gallium zinc oxide (amorphous, 1 Ga per 5 Zn), O atom (bonded to 4 Zn at 1.95 to 1.97 Å), pristine, quenched model 7; LAK on r2SCAN geometries (remark: such values missed their lab check; a learned potential made the glass); electric quadrupole coupling constant C_Q of the O-17 nucleus 1.16 MHz
the gas-phase protolysis ScCp3 + N2H4 → Sc(NH2NH)Cp2 + CpH; transition-state theory with Eckart tunneling on PW6B95-D3(BJ)//ωB97X-D3(BJ) (remark: the same calculation in ωB97M-V missed its lab check on rates); common logarithm of the high-pressure limiting rate coefficient in cm³ molecule⁻¹ s⁻¹ at 100 °C -16.4; common logarithm of the high-pressure limiting rate coefficient in cm³ molecule⁻¹ s⁻¹ at 200 °C -16.1; common logarithm of the high-pressure limiting rate coefficient in cm³ molecule⁻¹ s⁻¹ at 300 °C -15.9; common logarithm of the high-pressure limiting rate coefficient in cm³ molecule⁻¹ s⁻¹ at 400 °C -15.7
amorphous In-Ga-Zn oxide (In:Ga:Zn = 3:1:2), In atom (bonded to 5 O; 2.76 Å from the defect) at interstitial H (charge -1; as a hydroxyl; nearest metals Zn at 2.6 Å, In at 2.8 Å, Ga at 2.8 Å, In at 2.8 Å and Zn at 2.9 Å); r2SCAN (remark: such values missed their lab check, which had only other elements; a learned potential made the glass; it may ionize in a larger cell; metals trap two of the electrons, and in HSE06 such forms are almost never as stable as charge +1); nuclear quadrupole interaction constant C_Q(¹¹⁵In) -126 MHz; asymmetry ηQ of the quadrupole coupling tensor 0.72
amorphous mixed oxide of indium, gallium and zinc in the atomic proportions 1:3:6, Zn atom (bonded to 4 O; 2.20 Å from the defect) at interstitial H (charge -1; as a hydroxyl; nearest metals Zn at 2.2 Å, Zn at 2.4 Å, Ga at 2.4 Å, Zn at 2.7 Å and Zn at 2.8 Å); HSE06 on r2SCAN geometries (remark: such values missed their lab check; a learned potential made the glass; metals trap two of the electrons, and in HSE06 such forms are almost never as stable as charge +1; includes a lasting rearrangement of the glass; the sign means little, as η is near 1); ⁶⁷Zn quadrupolar coupling constant C_Q -18.4 MHz
beta-Ga2O3 (C2/m), F on O's site next to Fe on Ga's site, charge 0, spin 2, on the O site with 3 Ga at a mean 1.91 Å and the Ga site with 6 O at a mean 2.00 Å, about C1 symmetry, nucleus: O with 3 Ga at 1.84 to 2.03 Å and 1 Fe at 2.13 Å, 2.13 Å from the atom with the most spin; HSE06; isotropic ¹⁷O hyperfine constant A_iso -10.8 MHz; anisotropic part b of the ¹⁷O hyperfine interaction (A∥ = a_iso + 2b) -2.15 MHz; net unpaired spin inside the atomic Voronoi polyhedron 0.042 electrons; s-orbital spin population in the atom's PAW sphere 0.005 electrons; PAW-sphere p spin population of the atom 0.029 electrons
fully NH-covered TiN(111), with NH on the N sites that continue the bulk lattice, C atom (in C5H5Mg; bonded to H, 2 C and Mg; one of 5 alike) of the adsorbed product of the step N-H* + MgCp2 → N-Mg(C5H5)* + CpH, surface coverage 1.08 nm⁻²; r2SCAN on r2SCAN+rVV10 geometries (remark: an idealized termination; the product may have lower forms); atoms-in-molecules (AIM) charge on C in the ground state -0.18 e; peak-to-peak variation of the initial-state carbon 1s shift among like atoms 0.06 eV
WS2, recoiling S atom, 2H polytype, bonded to 3 W, 150-atom cell at 0 K, at r2SCAN+rVV10's lattice, kicked along [-0.11 -0.89 1 -0.55], 104° from pointing at a bonded neighbour, on a line that passes 1.1 Å from the S atom 4.7 Å ahead, one trajectory after a recoil of 15.7 eV; r2SCAN molecular dynamics; primary knock-on atom (PKA) kinetic energy Ek at a simulation time of 3.49 fs 15.04 eV; primary knock-on atom (PKA) kinetic energy Ek at a simulation time of 5.87 fs 14.15 eV; primary knock-on atom (PKA) kinetic energy Ek at a simulation time of 8.33 fs 13.09 eV; primary knock-on atom (PKA) kinetic energy Ek at a simulation time of 12.22 fs 11.44 eV; primary knock-on atom (PKA) kinetic energy Ek at a simulation time of 17.84 fs 9.44 eV; primary knock-on atom (PKA) kinetic energy Ek at a simulation time of 27.2 fs 7.76 eV
Co(acac)3 adsorbed on Si-terminated CoSi2(111) precovered with 4.0 CH3 per nm², 1.49 nm² cell, acac: acetylacetonate; rev-vdW-DF2; Bader net charge Q_ads -0.05 e; work function shift upon adsorption -0.15 eV; highest harmonic vibrational frequency of the adsorbate 3114 1/cm
Zr atom occupying an W site in amorphous W₅₀Si₂₀N₃₀, mean value over the sites sampled; PBEsol on r2SCAN geometries (remark: not checked against measurements; a learned potential made the glass); site-substitution energy against elemental bulk Zr and W -1.55 eV
indium gallium oxide (amorphous, 1 In per 5 Ga), O atom (bonded to 3 Ga; 3.12 Å from the defect) at interstitial H (charge -1; as a hydroxyl; nearest metals Ga at 2.5 Å, Ga at 2.5 Å, Ga at 2.6 Å, Ga at 2.6 Å and Ga at 3.0 Å); r2SCAN (remark: such values missed their lab check; a learned potential made the glass; metals trap two of the electrons, and in HSE06 such forms are almost never as stable as charge +1); electric quadrupole coupling constant C_Q of the O-17 nucleus 5.08 MHz; asymmetry ηQ of the quadrupole coupling tensor 0.55
uncovered Ru(101̄0) substrate, recoil ejection of Ru from the surface, single trajectory, 8.388 eV recoil of the topmost Ru atom along the outward surface normal, 8 Ru–Ru bonds to the substrate, cell area 0.92 nm², T = 0 K; r2SCAN molecular dynamics; pull-back force on Ru at 150.46 fs 0.64 eV/Å; pull-back force on Ru at 198.46 fs 0.24 eV/Å
2H-WS₂ (P63/mmc) with a substitutional Fe_W density of 7.7×10²⁰ cm⁻³ (4.17% of the W sublattice), bulk layered compound, periodically repeated neutral dopant, undoped r2SCAN+rVV10 lattice parameters, site symmetry -6m2, scalar-relativistic; LAK on r2SCAN+rVV10 geometries (remark: not checked against measurements; another form is close in energy, and other methods may prefer it); computed eigenvalue gap between occupied and empty bands of the doped system on the k-mesh used 0.252 eV
Zr diffusion along the Σ5(310)[001] STGB in fcc Rh; RPBE (remark: the same calculation in r2SCAN missed its lab check); energy difference between substitutional Zr and the most stable state of Zr there 0.00 eV; ΔE of the Zr interstitial or interstitialcy vs. the most stable Zr configuration there 0.80 eV
siloxane-bridged α-quartz SiO₂(0001), bare, surface O atom (bonded to Si, and to Hf of the adsorbate; 0.1 Å above the adsorbate-free surface's top heavy atom) beside the adsorbed product of the step HfCl4 → HfCl3* + Cl*, surface coverage 0.70 nm⁻²; r2SCAN on r2SCAN+rVV10 geometries (remark: the product may have lower forms); atoms-in-molecules (AIM) charge on O in the ground state -1.48 e; q_Bader(O) with the core hole (hole charge included) -0.86 e
rhodium silicide (Pnma, No. 62), Ru hopping between interstitial positions, cell setting with b < a < c; RPBE on r2SCAN geometries (remark: not checked against measurements); Em along [010] 1.23 eV; migration barrier within the (001) plane 2.16 eV; 3D migration barrier 2.24 eV; dissolution energy of Ru at the rate-limiting saddle point (reference: bulk ruthenium) 4.07 eV; ΔE (true interstitial − most stable form, on a host atom's site) 0.26 eV; migration barrier for purely interstitial diffusion, without occupying a host lattice site 1.76 eV
Al₃Sc(111)/SiO₂(0001) coincidence interface (α-quartz, O-terminated), Ru on Al site, interfacial solute density of one atom per 0.87 nm², 3:4 surface cells in coincidence at 30°, SiO₂ side strained by 1.7% and 1.7%; RPBE (remark: not checked against measurements; an idealized interface, with no sites tried inside the SiO2; the partner has distorted; a lower structure may exist; the solute relaxes over 1 Å off that site); energy change on moving the solute from a substitutional site in bulk Al₃Sc to the most stable segregation site -0.45 eV